Compound	Symmetry	Theory	net magnetization [μB/atom]
PtSc$_2$Si$_2$	C2/m	r2SCAN	0.10
Hf3Co7Ni2	R-3m	r2SCAN	0.73